Relaxed structures from a DFT study of one Ar atom in amorphous HfAl2O5

They can include metastable forms, forms that only their symmetry keeps from distorting, and reference structures, such as a clean host or a free molecule. Many lattices were held, and may come from another functional. Learned potentials proposed many of the starting structures, and made any amorphous part.

A cell of the film with one added Ar (28 Al, 1 Ar, 14 Hf and 70 O atoms), relaxed in r2SCAN+rVV10:
113
Lattice="10.7023 0.4296 -0.0878 0.433 10.5513 0.0569 -0.091 0.0595 11.0292" pbc="T T T"
Al 9.429 4.656 0.142
O 1.236 8.851 0.059
O 7.181 6.8 0.234
O 2.146 4.581 0.25
Al 3.679 5.779 0.345
O 5.514 1.996 0.534
O 7.827 4.124 0.624
O 4.498 7.508 0.638
O 0.18 0.981 0.674
O 9.996 6.229 0.753
Al 4.036 1.149 1.162
O 2.616 2.15 1.221
O 9.914 9.551 1.225
Al 6.123 7.74 1.271
O 6.887 9.396 1.262
O 0.217 3.512 1.404
O 1.235 7.011 1.703
O 2.993 9.612 1.738
Al 10.539 2.376 2.077
Al 7.325 3.258 2.083
O 3.644 5.313 2.083
Al 8.43 9.298 2.135
Hf 2.192 3.84 2.348
Hf 1.135 8.965 2.253
O 8.881 2.44 2.588
O 8.533 7.596 2.626
O 4.388 0.444 2.705
Hf 10.398 6.626 2.727
O 6.571 4.703 2.857
O 5.973 7.185 2.96
O 6.519 2.003 3.117
Al 4.853 4.824 3.232
Al 7.51 6.257 3.271
O 1.066 2.348 3.44
Al 3.76 9.63 3.402
O 8.671 10.401 3.446
O 4.041 3.219 3.463
O 9.089 5.311 3.59
O 1.241 5.114 3.75
O 0.586 10.468 3.674
Al 4.944 1.695 3.835
O 2.439 8.413 3.808
O 10.715 8.368 3.852
Al 8.059 1.605 4
Al 1.177 1.033 4.542
O 2.703 0.247 4.628
O 4.837 8.887 4.634
Al 10.017 9.998 4.579
O 4.637 5.684 4.768
Al 5.559 7.284 4.82
O 7.837 3.057 5.024
O 7.314 6.507 5.055
Al 1.574 8.079 5.288
O 9.066 0.915 5.41
O 5.026 0.967 5.418
Hf 8.65 4.702 5.482
Al 1.409 4.904 5.487
Ar 7.501 9.338 5.497
Al 4.289 10.063 5.909
O 2.723 3.824 6.04
O 10.695 4.552 6.054
O 10.783 9.269 6.119
O 1.646 6.537 6.195
O 0.822 1.342 6.253
Hf 4.643 4.748 6.588
O 2.723 8.939 6.552
O 5.524 7.262 6.685
O 6.81 4.833 6.813
Al 8.943 1.543 7.044
Al 2.009 2.521 7.007
O 9.09 6.168 7.023
O 5.208 2.937 7.101
Al 7.213 6.587 7.114
Al 5.523 1.093 7.155
O 5.404 9.889 7.299
O 7.243 1.449 7.41
O 8.842 3.331 7.441
O 2.97 1.048 7.452
Al 6.967 3.247 7.694
Hf 9.992 7.986 7.684
Hf 1.58 10.283 7.705
O 8.014 8.158 7.782
O 3.659 5.484 8.066
Hf 2.593 7.109 8.122
Hf 10.148 4.703 8.238
Al 5.63 8.37 8.232
O 9.952 0.688 8.28
O 1.215 3.145 8.434
O 1.054 8.473 8.555
O 0.503 6.064 8.74
O 6.465 6.609 8.851
O 3.956 8.414 8.915
O 5.271 1.194 9.002
Al 3.506 0.956 9.201
O 6.524 3.695 9.329
O 1.86 0.179 9.52
O 8.664 5.633 9.625
O 6.617 9.042 9.643
Al 7.8 7.592 9.709
O 3.36 2.624 9.806
O 9.54 8.384 9.761
O 10.17 3.689 9.994
Al 5.041 3.173 10.175
Al 6.76 5.28 10.272
O 2.505 6.885 10.257
O 8.061 0.809 10.54
Hf 10.31 10.717 10.471
Hf 1.417 2.855 10.581
Hf 6.658 10.769 10.611
Hf 0.478 6.953 10.742
O 4.973 4.88 10.797
Hf 3.175 8.93 10.807
O 4.444 10.582 10.875

A cell of the film with one added Ar (28 Al, 1 Ar, 14 Hf and 70 O atoms), relaxed in r2SCAN+rVV10:
113
Lattice="10.7023 0.4296 -0.0878 0.433 10.5513 0.0569 -0.091 0.0595 11.0292" pbc="T T T"
O 6.883 6.812 -0.018
O 1.946 4.529 0.349
Al 9.356 4.742 0.31
O 4.769 10.395 0.34
Al 3.575 5.693 0.488
O 9.898 6.412 0.55
O 7.724 4.201 0.751
O 5.571 2.22 0.869
O 4.341 7.415 0.869
Ar 10.694 1.43 1.133
O 9.837 9.289 1.103
O 2.496 2.183 1.239
Al 3.995 1.254 1.28
Al 6.018 7.626 1.301
O 6.889 9.19 1.329
O 1.246 6.962 1.673
O 10.508 4.371 1.826
O 2.79 9.725 1.803
Al 7.018 3.025 2.005
Al 8.444 9.009 2.145
O 3.592 4.978 2.202
Hf 1.884 3.815 2.332
Hf 0.974 8.913 2.33
O 8.672 2.391 2.441
O 8.394 7.262 2.46
Hf 10.372 6.559 2.606
O 4.052 0.752 2.926
O 5.904 6.884 2.922
O 6.54 4.494 2.997
Al 9.803 3.468 3.296
Al 7.473 6.016 3.283
O 6.535 1.866 3.362
Al 4.854 4.896 3.406
Al 3.526 9.784 3.446
O 8.52 10.079 3.475
O 0.809 2.433 3.739
O 9.095 5.188 3.744
O 10.466 8.232 3.721
O 11.076 10.746 3.697
O 1.178 5.17 3.826
O 2.344 8.36 3.808
Al 8.142 1.311 3.868
Al 4.979 1.676 4.064
O 4.418 3.346 4.28
O 4.8 8.913 4.276
Al 0.898 0.897 4.669
Al 5.551 7.382 4.684
O 8.89 2.941 4.814
Al 9.792 9.639 4.792
O 4.604 5.871 4.899
O 7.271 6.504 5.026
O 2.906 10.661 4.956
O 5.204 0.607 5.409
O 8.712 0.614 5.412
Al 1.95 8.204 5.468
Al 1.282 5.066 5.562
Hf 8.552 4.672 5.724
Al 4.587 9.693 5.918
O 2.489 3.864 6.031
O 8.904 8.618 6.129
O 0.581 9.09 6.148
O 10.705 4.543 6.25
Hf 4.504 4.292 6.278
O 1.428 6.672 6.323
O 5.93 8.285 6.322
O 0.3 1.35 6.398
O 6.681 4.342 6.454
Al 7.636 7.446 6.511
O 3.234 8.611 6.653
Al 9.084 1.501 6.857
Al 1.432 2.743 6.918
Al 5.763 1.023 6.996
O 9.107 6.295 7.005
O 5.05 2.617 7.28
O 7.352 1.481 7.422
Hf 10.397 8.108 7.432
O 2.513 1.388 7.45
O 8.818 3.374 7.528
O 3.943 5.52 7.693
O 5.162 10.269 7.676
Al 6.948 3.185 7.802
Hf 1.556 10.427 7.934
O 10.1 10.698 8.067
Hf 2.954 7.101 8.223
O 7.071 7.295 8.178
Al 5.837 8.621 8.251
Hf 10.022 4.855 8.416
O 1.151 3.452 8.495
O 1.313 8.447 8.562
Al 3.74 1.06 8.727
O 0.45 6.087 8.804
O 4.419 8.062 9.12
O 3.095 10.299 9.349
O 5.416 1.339 9.409
O 6.465 3.768 9.355
O 9.541 8.405 9.482
O 0.473 0.924 9.611
O 6.948 9.219 9.585
O 8.44 5.619 9.675
Al 7.916 7.491 9.724
O 3.381 2.539 9.796
Hf 10.13 10.479 10.133
Al 5.048 3.065 10.222
O 10.202 3.861 10.23
Hf 1.434 2.735 10.346
O 2.561 6.819 10.278
Al 6.701 5.142 10.487
O 8.121 0.875 10.663
Hf 0.543 7.041 10.676
Hf 6.718 10.71 10.827
O 4.879 4.819 10.852
Hf 3.267 9.014 10.922
O 1.15 9.018 11.048

A cell of the film with one added Ar (28 Al, 1 Ar, 14 Hf and 70 O atoms), relaxed in r2SCAN+rVV10:
113
Lattice="10.7023 0.4296 -0.0878 0.433 10.5513 0.0569 -0.091 0.0595 11.0292" pbc="T T T"
O 6.917 6.712 0.049
O 4.68 10.474 0.159
O 2.006 4.618 0.32
Al 9.412 4.604 0.325
Al 3.625 5.722 0.439
O 0.326 1.143 0.667
O 9.961 6.25 0.661
O 5.613 2.14 0.775
O 7.782 4.086 0.753
O 4.377 7.429 0.796
O 9.813 9.521 1.191
Al 4.039 1.268 1.251
O 2.645 2.31 1.329
Al 6.037 7.644 1.263
O 6.831 9.257 1.334
O 10.748 3.985 1.568
O 1.19 7.019 1.674
O 2.866 9.683 1.77
Al 7.143 2.983 2.03
Al 8.391 9.124 2.15
Al 10.533 2.246 2.231
O 3.65 5.082 2.158
Hf 1.005 8.977 2.28
O 8.771 2.16 2.386
Hf 1.985 3.892 2.423
O 8.4 7.386 2.426
Hf 10.349 6.622 2.678
O 4.123 0.724 2.897
O 5.901 6.891 2.873
O 6.612 4.507 2.96
Al 7.501 6.079 3.221
O 0.097 0.178 3.32
Al 4.927 4.954 3.334
O 6.564 1.871 3.353
Al 3.561 9.799 3.431
O 1.109 2.414 3.601
O 8.445 10.059 3.58
O 9.102 5.337 3.708
O 10.5 8.365 3.72
O 1.175 5.225 3.822
O 2.306 8.451 3.811
Al 8.168 1.315 3.901
Al 4.997 1.698 4.067
O 4.41 3.392 4.192
O 4.809 8.938 4.294
Al 1.032 0.987 4.616
Al 5.553 7.404 4.656
O 4.563 5.928 4.811
O 8.605 2.87 4.939
Al 9.603 9.481 4.885
O 7.23 6.559 4.96
O 2.937 10.651 4.973
O 8.899 0.559 5.401
Al 1.851 8.162 5.434
O 5.11 0.7 5.495
Al 1.249 4.993 5.546
Hf 8.576 4.722 5.568
Al 4.554 9.724 5.937
O 2.474 3.831 6.038
O 8.854 8.406 6.077
Hf 4.492 4.384 6.202
O 10.66 4.537 6.23
O 0.478 9.055 6.155
O 0.36 1.406 6.269
O 1.367 6.625 6.274
Al 8.978 1.941 6.445
O 6.656 4.549 6.41
O 5.866 8.24 6.354
Al 7.525 7.317 6.552
O 3.097 8.651 6.654
Al 1.528 2.672 6.997
Al 5.606 1.144 7.144
O 7.257 1.698 7.103
O 9.035 6.217 7.07
O 5.01 2.809 7.278
O 2.576 1.294 7.446
Hf 10.353 7.879 7.443
O 8.767 3.462 7.477
O 3.9 5.583 7.63
Al 6.882 3.337 7.696
O 5.085 10.215 7.704
Hf 1.595 10.294 7.682
Ar 8.642 10.105 8.064
Hf 2.824 7.065 8.219
O 6.958 7.202 8.216
Al 5.746 8.558 8.271
Hf 10.019 4.762 8.401
O 1.177 8.383 8.503
O 1.121 3.263 8.575
O 10.43 0.876 8.681
O 0.585 5.952 8.759
Al 3.608 0.937 8.896
O 4.265 8.109 9.094
O 5.402 1.313 9.215
O 6.482 3.721 9.34
O 2.773 10.329 9.403
O 9.515 8.061 9.479
O 8.448 5.529 9.706
Al 7.87 7.356 9.728
O 6.796 9.084 9.684
O 3.329 2.44 9.899
O 10.122 3.718 10.14
Al 5.026 3.036 10.157
O 2.521 6.861 10.29
Al 6.744 5.043 10.516
Hf 1.405 2.87 10.618
Hf 10.301 10.927 10.6
O 8.013 0.941 10.685
Hf 0.488 6.99 10.668
O 4.886 4.784 10.809
Hf 6.661 10.706 10.775
Hf 3.204 8.977 10.894
O 1.093 8.986 11.05

A cell of the film with one added Ar (28 Al, 1 Ar, 14 Hf and 70 O atoms), relaxed in r2SCAN+rVV10:
113
Lattice="10.7023 0.4296 -0.0878 0.433 10.5513 0.0569 -0.091 0.0595 11.0292" pbc="T T T"
O 6.912 6.793 -0.01
O 4.736 10.442 0.122
Al 9.42 4.686 0.308
O 2.146 4.584 0.355
Al 3.637 5.77 0.436
O 0.191 1.081 0.588
O 9.739 9.318 0.586
O 7.78 4.154 0.723
O 10.048 6.277 0.67
O 5.621 2.167 0.791
O 4.371 7.479 0.782
Al 4.056 1.2 1.246
Al 6.031 7.667 1.249
O 6.944 9.243 1.231
O 2.629 2.21 1.349
O 0.166 3.581 1.589
O 2.838 9.758 1.713
O 0.971 7.313 1.767
Al 8.577 8.969 1.856
Al 7.114 3.006 1.96
Hf 0.832 9.314 2.091
Al 10.568 2.359 2.159
O 3.732 5.135 2.165
O 8.802 2.316 2.393
Hf 2.123 3.884 2.43
O 8.498 7.326 2.436
Hf 10.442 6.607 2.845
O 4.213 0.618 2.877
O 5.965 6.956 2.879
O 6.622 4.498 2.962
O 9.603 9.654 3.098
O 0.244 0.461 3.224
Al 7.532 6.071 3.245
O 6.634 1.842 3.365
Al 4.947 4.868 3.369
Al 3.421 9.812 3.407
O 1.16 2.627 3.684
O 9.103 5.25 3.724
O 1.355 5.259 3.824
O 1.936 8.728 3.77
Al 8.292 1.641 3.964
Ar 7.06 9.52 4.042
Al 5.018 1.65 4.058
O 4.382 3.32 4.134
O 4.482 8.775 4.326
O 10.533 7.75 4.522
Al 1.117 1.147 4.585
Al 5.49 7.378 4.656
O 4.612 5.843 4.831
O 2.563 0.232 4.881
Al 9.66 9.363 4.933
O 7.248 6.581 4.988
O 8.732 2.84 5.148
O 8.766 0.486 5.204
Al 1.606 8.07 5.332
O 5.126 0.634 5.479
Hf 8.602 4.728 5.632
Al 1.308 5.021 5.564
Al 4.389 9.748 5.904
O 2.517 3.846 6.082
O 0.373 1.389 6.215
O 0.403 9.098 6.196
Hf 4.514 4.381 6.293
O 10.722 4.558 6.277
O 5.769 8.246 6.325
O 8.683 8.651 6.349
O 6.696 4.467 6.414
O 1.515 6.591 6.404
Al 9.072 1.674 6.642
Al 7.478 7.357 6.582
O 2.917 8.744 6.608
Al 1.467 2.72 6.983
O 9.022 6.259 7.05
Al 5.654 1.036 7.136
O 5.097 2.723 7.202
O 7.344 1.479 7.278
O 2.54 1.346 7.398
Hf 10.3 7.933 7.426
O 8.791 3.428 7.547
Hf 1.622 10.277 7.569
Al 6.95 3.221 7.706
O 3.917 5.586 7.715
O 4.971 10.228 7.688
O 10.026 0.782 8.209
O 6.794 7.113 8.193
Al 5.639 8.55 8.199
Hf 2.7 7.019 8.257
Hf 10.017 4.793 8.421
O 1.131 8.447 8.531
O 1.099 3.252 8.601
Al 3.561 1.015 8.842
O 0.533 6.027 8.829
O 4.153 8.155 9.064
O 5.359 1.335 9.208
O 6.477 3.734 9.313
O 9.398 8.212 9.272
O 2.654 10.476 9.402
O 6.844 9.165 9.455
Al 7.799 7.435 9.612
O 8.461 5.61 9.691
O 3.331 2.5 9.893
Al 5.027 3.077 10.168
O 10.11 3.744 10.152
Hf 10.227 10.974 10.282
O 2.402 6.932 10.378
Al 6.751 5.101 10.456
O 8.007 1.036 10.604
Hf 1.414 2.912 10.647
Hf 0.319 7.227 10.69
Hf 6.688 10.704 10.654
O 4.909 4.839 10.792
Hf 3.174 9.024 10.849
O 1.111 9.163 10.968

A cell of the film with one added Ar (28 Al, 1 Ar, 14 Hf and 70 O atoms), relaxed in r2SCAN+rVV10:
113
Lattice="10.7023 0.4296 -0.0878 0.433 10.5513 0.0569 -0.091 0.0595 11.0292" pbc="T T T"
O 6.906 6.701 0.115
O 2.025 4.593 0.315
Al 9.425 4.627 0.338
Al 3.629 5.701 0.419
O 0.152 1.036 0.506
O 5.341 1.896 0.576
O 9.959 6.239 0.762
O 4.35 7.437 0.763
Ar 7.908 1.476 0.931
O 7.829 4.185 0.975
Al 3.886 1.052 1.153
Al 6.009 7.711 1.247
O 9.827 9.591 1.226
O 2.532 2.183 1.287
O 6.83 9.331 1.277
O 10.825 3.899 1.468
O 1.192 7.011 1.716
O 2.919 9.746 1.68
O 3.704 5.064 2.147
Al 10.69 2.202 2.189
Hf 1.018 9.026 2.219
Al 8.381 9.241 2.166
Hf 2.031 3.879 2.377
O 8.475 7.522 2.529
Al 7.563 3.337 2.551
O 4.193 0.685 2.842
Hf 10.378 6.669 2.767
O 9.085 2.441 2.898
O 5.943 7.008 2.874
O 6.659 4.665 3.247
O 0.28 0.2 3.257
Al 7.532 6.256 3.302
O 6.676 1.985 3.362
Al 4.912 4.926 3.389
Al 3.597 9.785 3.394
O 1.241 2.449 3.574
O 8.497 10.144 3.648
O 9.083 5.349 3.727
O 2.335 8.477 3.748
O 1.193 5.187 3.817
O 10.582 8.37 3.893
Al 5.072 1.685 4.017
Al 8.211 1.387 4.141
O 4.441 3.372 4.212
O 4.835 8.951 4.288
Al 1.169 1.038 4.574
Al 5.542 7.421 4.678
O 4.564 5.937 4.816
O 7.256 6.661 5.016
Al 9.56 9.508 5.013
O 3.036 10.659 4.95
O 8.309 2.835 5.263
Al 1.703 8.09 5.308
O 9.029 0.607 5.512
O 5.177 0.705 5.485
Hf 8.514 4.7 5.627
Al 1.204 4.931 5.552
Al 4.524 9.749 5.906
O 2.479 3.844 6.087
O 0.592 1.425 6.197
Hf 4.531 4.416 6.243
O 10.546 4.578 6.204
O 0.426 8.996 6.178
O 1.333 6.581 6.272
O 8.697 8.626 6.346
O 5.768 8.168 6.379
O 6.641 4.643 6.582
Al 7.464 7.333 6.641
O 2.958 8.643 6.582
Al 8.945 1.7 6.886
Al 1.695 2.592 7.045
O 8.999 6.282 7.112
Al 5.549 1.084 7.212
O 5.08 2.813 7.226
O 7.244 1.502 7.393
O 2.698 1.21 7.482
Hf 10.262 7.941 7.507
Hf 1.635 10.268 7.513
O 8.716 3.426 7.615
O 3.874 5.588 7.673
O 5.02 10.129 7.674
Al 6.863 3.268 7.772
Hf 2.66 6.996 8.141
O 10.105 0.833 8.169
Al 5.615 8.477 8.237
O 6.828 7.096 8.261
Hf 9.991 4.757 8.374
O 1.047 3.198 8.534
O 1.106 8.455 8.545
O 0.574 5.972 8.762
O 4.056 8.162 9.009
Al 3.503 0.836 9.073
O 5.295 1.301 9.119
O 6.512 3.615 9.467
O 9.459 8.121 9.478
O 2.36 10.475 9.474
Al 7.777 7.378 9.735
O 6.633 8.974 9.651
O 3.229 2.48 9.834
O 8.437 5.543 9.778
O 8.542 10.794 9.928
O 10.079 3.742 10.121
Al 4.939 2.996 10.17
Hf 10.432 10.706 10.197
O 2.483 6.797 10.268
Hf 1.338 2.824 10.609
Al 6.739 5.005 10.604
Hf 6.672 10.699 10.571
Hf 0.458 6.892 10.709
O 4.885 4.762 10.817
Hf 3.123 8.876 10.773
O 4.452 10.452 10.839
O 1.062 8.851 11.064

A cell of the film with one added Ar (28 Al, 1 Ar, 14 Hf and 70 O atoms), relaxed in r2SCAN+rVV10:
113
Lattice="10.7325 -0.2375 -0.228 -0.2311 10.6139 0.0199 -0.227 0.023 10.953" pbc="T T T"
O 9.607 0.088 -0.044
Al 8.862 7.193 -0.003
Hf 3.928 6.621 0.061
O 4.687 4.858 0.31
O 10.465 8.39 0.349
Hf 8.877 2.066 0.38
Al 5.634 3.417 0.449
O 5.52 9.725 0.555
Hf 0.277 5.356 0.661
Al 4.568 0.339 0.988
O 0.291 2.531 1.143
O 7.27 3.408 1.143
O 2.02 6.487 1.088
O 7.885 8.243 1.16
O 2.732 10.114 1.164
O 4.853 2.055 1.333
O 9.318 5.985 1.326
Al 6.16 8.385 1.479
Hf 9.478 9.639 1.659
Ar 2.714 3.794 1.769
O 4.911 7.18 1.771
Al 8.053 4.852 1.885
O 8.662 0.912 2.088
O 0.747 0.065 2.339
Al 1.096 1.772 2.521
O 0.572 5.165 2.729
O 7.007 6.019 2.729
O 4.72 0.093 2.905
O 8.915 3.659 2.95
Al 1.763 6.511 2.955
O 2.709 1.539 3.23
Al 4.682 2.11 3.213
Al 5.108 5.961 3.199
Hf 2.383 10.061 3.157
Al 8.091 2.075 3.267
O 5.011 4.114 3.269
O 6.433 8.633 3.322
Al 7.839 7.46 3.447
O 1.385 8.27 3.41
O 9.247 8.584 3.403
O 6.437 1.833 3.732
O 3.377 6.424 3.713
O 0.074 2.287 3.821
Al -0.111 4.048 3.936
Al 5.234 9.638 4.136
O 3.636 9.024 4.556
O 8.575 1.362 4.831
O 8.658 6.712 4.838
Al 10.276 1.014 4.886
O 1.585 3.967 4.935
O 1.152 6.536 4.932
Al 5.375 4.077 5.013
O 5.693 5.907 5.026
O 0.345 10.425 5.046
O 4.506 2.379 5.069
Al 2.735 7.555 5.063
Hf -0.233 8.167 5.146
O 9.947 4.228 5.303
O 7.009 3.685 5.703
O 5.867 10.208 5.707
Hf 6.733 1.591 5.848
Al 0.726 5.264 6.115
Hf 2.779 3.044 6.187
Hf 8.395 5.184 6.152
O 1.567 8.637 6.406
O 4.335 4.349 6.519
O 9.665 8.856 6.513
O 3.463 6.931 6.554
Al 5.056 6.195 6.682
O 10.424 6.297 6.716
O -0.093 1.691 6.792
O 2.466 1.267 7.071
O 6.125 7.609 7.213
Al 5.674 9.271 7.202
Hf 0.651 10.424 7.162
O 8.112 1.095 7.419
O 1.54 4.385 7.375
O 5.597 2.04 7.521
Al 9.449 2.247 7.625
O 8.9 3.897 7.827
O 8.159 6.226 7.898
O 4.151 9.192 7.992
Hf 2.6 7.963 8.145
Al 5.062 3.699 8.205
O 5.697 5.367 8.173
Hf 9.774 7.619 8.166
O 3.336 3.099 8.622
O 1.999 10.08 8.642
O 10.251 9.801 8.686
O 6.243 10.121 8.682
Al 2.96 1.182 8.851
Al 2.264 4.513 8.933
Al 6.604 6.819 8.898
Al 5.947 1.349 9.139
O 2.933 6.099 9.137
Hf 8.322 10.426 9.14
O 0.866 7.945 9.186
O 9.886 1.811 9.258
Al 8.614 4.965 9.292
O 8.154 8.311 9.372
O 5.712 3.053 9.729
O 4.407 0.609 9.833
O 9.893 6.186 9.833
Al 4.728 9.332 9.767
O 5.349 7.615 9.97
O 7.368 1.226 10.136
O 1.747 1.223 10.192
O 1.127 4.134 10.197
O 3.049 8.56 10.248
O 7.419 5.939 10.268
Al 0.582 2.466 10.41
Hf 1.148 9.581 10.489
O 9.216 3.913 10.64

A cell of the film with one added Ar (28 Al, 1 Ar, 14 Hf and 70 O atoms), relaxed in r2SCAN+rVV10:
113
Lattice="10.7325 -0.2375 -0.228 -0.2311 10.6139 0.0199 -0.227 0.023 10.953" pbc="T T T"
O 9.317 3.961 -0.103
O 9.465 0.027 0
Hf 3.815 6.584 0.056
Al 9.073 7.236 0.065
Hf 8.842 2.029 0.399
O 4.494 4.784 0.371
O 10.523 8.448 0.416
O 5.649 9.799 0.419
Al 5.539 3.404 0.457
Al 6.261 8.189 0.73
Hf 0.432 5.368 0.772
O 1.994 6.507 0.788
Al 4.685 0.316 0.989
O 2.87 10.034 1.139
O 0.251 2.442 1.173
O 7.177 3.298 1.204
O 7.946 8.182 1.221
O 4.754 2.048 1.295
Al 8.113 4.867 1.484
O 9.533 6.051 1.465
O 4.992 7.321 1.569
Hf 9.51 9.693 1.737
O 8.579 0.968 2.142
O 0.799 0.056 2.39
O 7.029 5.898 2.537
Al 1.066 1.778 2.578
O 1.075 4.573 2.632
O 8.984 3.727 2.751
O 4.924 0.182 2.944
O 2.729 1.564 3.119
Al 7.924 2.308 3.132
Hf 2.503 10.044 3.092
Al 4.524 2.103 3.187
Al 5.33 6.612 3.223
Al 7.963 7.313 3.236
O 4.219 3.914 3.353
O 9.236 8.579 3.393
Al 2.67 4.767 3.48
O 3.448 6.319 3.502
Al 10.539 3.805 3.606
O 6.405 8.173 3.576
O 6.292 2.495 3.727
O 1.403 8.635 3.928
O 0.131 2.308 3.95
Al 5.39 9.51 4.032
O 3.851 8.712 4.091
Al 2.64 7.443 4.649
O 8.375 1.521 4.717
O 8.692 6.602 4.738
Al 5.388 4.031 4.829
Al 10.054 1.106 4.946
O 5.648 5.842 4.882
O 1.066 6.538 4.935
O 1.904 4.091 4.964
O 4.518 2.278 5.2
Hf -0.285 8.225 5.211
O -0.006 10.468 5.236
O 10.016 4.199 5.253
O 5.883 10.235 5.61
Ar 3.229 -0.02 5.674
O 6.987 3.781 5.832
Hf 6.616 1.699 5.85
Al 0.725 5.307 6.124
Hf 8.456 5.217 6.174
O 3.407 7.05 6.327
Hf 2.884 3.087 6.385
O 4.401 4.408 6.501
O 10.414 1.528 6.613
Al 5.012 6.227 6.582
O 9.394 8.827 6.641
O 1.203 8.661 6.698
O 10.352 6.227 6.773
O 6.163 7.59 7.119
Al 5.737 9.257 7.099
Hf 0.465 10.528 7.27
O 2.113 1.546 7.388
O 1.526 4.432 7.394
O 7.966 1.198 7.464
O 5.492 2.107 7.539
Al 9.329 2.291 7.735
O 8.92 3.949 7.927
O 4.188 9.162 7.888
O 8.161 6.222 7.99
Hf 2.573 7.996 8.054
Al 5.092 3.812 8.239
O 5.643 5.488 8.212
Hf 9.824 7.609 8.191
O 2.018 10.116 8.627
O 6.246 10.106 8.609
O 3.375 3.221 8.663
O 10.252 9.811 8.794
Al 6.674 6.841 8.879
Al 2.904 1.223 8.963
Al 2.232 4.568 8.971
O 2.979 6.137 9.048
Al 5.957 1.423 9.103
Hf 8.28 10.394 9.15
O 0.915 7.923 9.277
O 9.841 1.83 9.35
Al 8.65 4.99 9.387
O 8.193 8.286 9.447
Al 4.729 9.414 9.637
O 5.767 3.136 9.739
O 4.425 0.657 9.767
O 9.934 6.168 9.895
O 5.534 7.722 9.998
O 7.338 1.222 10.117
O 3.155 8.559 10.157
O 1.751 1.192 10.317
O 1.124 4.103 10.255
Al 0.582 2.433 10.473
O 7.463 5.943 10.457
Hf 1.232 9.525 10.495

A cell of the film with one added Ar (28 Al, 1 Ar, 14 Hf and 70 O atoms), relaxed in r2SCAN+rVV10:
113
Lattice="10.7325 -0.2375 -0.228 -0.2311 10.6139 0.0199 -0.227 0.023 10.953" pbc="T T T"
O 9.347 3.956 -0.163
O 9.434 0.052 0.011
Hf 3.873 6.601 0.05
Al 9.033 7.248 0.062
Hf 8.833 2.064 0.393
O 10.507 8.471 0.403
O 5.627 9.842 0.429
Al 5.65 3.434 0.522
O 4.817 4.951 0.484
Hf 0.392 5.349 0.742
O 2.055 6.361 0.742
Al 6.233 8.23 0.748
Ar 2.808 3.362 1.033
O 0.23 2.483 1.129
Al 4.705 0.297 1.153
O 7.265 3.366 1.247
O 7.916 8.229 1.214
O 2.838 10.113 1.206
O 4.949 2.027 1.405
O 9.515 6.067 1.438
O 4.948 7.425 1.633
Al 8.115 4.937 1.656
Hf 9.476 9.705 1.729
O 8.578 1.026 2.15
O 0.748 0.122 2.361
Al 1.044 1.831 2.561
O 7.008 6.002 2.61
O 1.016 4.731 2.68
O 8.976 3.82 2.868
O 4.889 0.166 3.018
O 2.691 1.584 3.222
Al 7.956 2.349 3.175
Hf 2.383 10.095 3.175
Al 4.527 2.113 3.291
Al 5.291 6.632 3.264
Al 7.846 7.422 3.4
O 9.122 8.674 3.449
O 4.167 3.978 3.472
Al 2.623 4.947 3.567
O 3.457 6.496 3.639
O 6.241 8.213 3.726
O 1.305 8.551 3.747
O 6.312 2.571 3.765
O 0.104 2.363 3.917
Al -0.159 4.107 3.892
Al 5.244 9.568 4.21
O 3.616 9.05 4.542
O 8.418 1.535 4.74
O 8.7 6.644 4.776
Al 2.572 7.589 4.844
Al 10.112 1.126 4.93
Al 5.427 4.045 4.861
O 1.836 4.093 4.933
O 5.683 5.847 4.923
O 1.076 6.529 4.955
Hf -0.27 8.22 5.137
O 0.115 10.51 5.132
O 4.532 2.171 5.212
O 10.009 4.211 5.308
O 5.907 10.269 5.701
Hf 6.656 1.694 5.886
O 7.01 3.791 5.861
Hf 8.453 5.216 6.198
Al 0.713 5.321 6.159
Hf 2.886 3.028 6.28
O 3.414 6.969 6.409
O 4.409 4.353 6.486
O 1.44 8.69 6.466
O 10.538 1.525 6.605
Al 5.026 6.205 6.611
O 9.572 8.835 6.576
O 10.387 6.256 6.812
O 2.381 1.29 7.094
O 6.147 7.604 7.158
Al 5.716 9.275 7.158
Hf 0.544 10.464 7.178
O 1.531 4.362 7.331
O 8.052 1.149 7.406
O 5.594 2.15 7.571
Al 9.377 2.288 7.682
O 8.934 3.945 7.914
O 4.17 9.165 7.923
O 8.151 6.232 7.98
Hf 2.585 7.983 8.052
Al 5.06 3.793 8.24
O 5.634 5.47 8.221
Hf 9.792 7.635 8.214
O 3.308 3.147 8.594
O 1.992 10.075 8.618
O 6.236 10.14 8.643
O 10.237 9.819 8.741
Al 2.908 1.184 8.836
Al 2.186 4.55 8.9
Al 6.657 6.845 8.898
Hf 8.513 -0.168 9.121
O 2.985 6.091 9.068
Al 5.903 1.433 9.151
O 0.9 7.948 9.213
O 9.787 1.791 9.312
Al 8.655 5.004 9.376
O 8.168 8.322 9.425
O 4.379 0.657 9.713
Al 4.687 9.454 9.669
O 5.649 3.13 9.787
O 9.922 6.21 9.893
O 5.504 7.745 10.021
O 7.331 1.296 10.094
O 0.945 4.13 10.056
O 1.692 1.209 10.166
O 3.12 8.573 10.201
Al 0.518 2.446 10.393
O 7.459 5.985 10.413
Hf 1.214 9.568 10.482
